DFT results

According to optB88-vdW on rev-vdW-DF2 geometries, an ordered monolayer of the thiol C11H24S (R-SH → RS* + ½ H2, R = undecyl) on bare RuAl(110) surface (molecules packed at 5.32 per nm², 2 to a cell) (remark: not checked against measurements; r2SCAN+rVV10's magnetism here may be an artefact) has a reaction energy per molecule relative to the uncoated surface and gas-phase molecules (negative = favorable) of -3.16 eV.